When a Mo-for-Hf substitution (MoHf) in monoclinic HfO2 (P21/c, no. 14) (charge -2, spin 1, about C1 symmetry, nucleus: O with 3 Hf at 2.11 to 2.19 Å and 1 Mo at 2.36 Å, 2.36 Å from the atom with the most spin) is calculated with HSE06 hybrid DFT (remark: this charge is never the stable one), the principal component of A(¹⁷O) with the smallest absolute value is -3.32 MHz, the intermediate-magnitude principal value of the ¹⁷O hyperfine tensor is -5.67 MHz, the largest-magnitude principal value of the ¹⁷O hyperfine tensor is -7.15 MHz and the A_iso^core(¹⁷O) is 0.70 MHz.